{"formula": "RbSnSbTe3", "sg": "P21/m", "xc": "r2SCAN+rVV10", "mean net atomic charge of Rb from Bader analysis [e]": 0.79, "mean net atomic charge of Sn from Bader analysis [e]": 0.48, "mean net atomic charge of Sb from Bader analysis [e]": 0.72, "mean net atomic charge of Te from Bader analysis [e]": -0.66}
{"formula": "Cs2LiFeH6", "sg": "P-3m1", "xc": "r²SCAN", "mean net atomic charge of Cs from Bader analysis [e]": 0.80, "mean net atomic charge of Li from Bader analysis [e]": 0.87, "mean net atomic charge of Fe from Bader analysis [e]": 0.68, "mean net atomic charge of H from Bader analysis [e]": -0.52}
{"formula": "C6H8N2O", "sg": "P21/c, no. 14", "xc": "r2SCAN+rVV10", "mean net atomic charge of C from Bader analysis [e]": 0.33, "mean net atomic charge of H from Bader analysis [e]": 0.23, "mean net atomic charge of O from Bader analysis [e]": -1.19, "mean net atomic charge of N from Bader analysis [e]": -1.32}
{"formula": "Sc2Pt12Ge7", "sg": "P-6, no. 174", "xc": "r²SCAN", "mean net atomic charge of Sc from Bader analysis [e]": 1.72, "mean net atomic charge of Pt from Bader analysis [e]": -0.65, "mean net atomic charge of Ge from Bader analysis [e]": 0.62}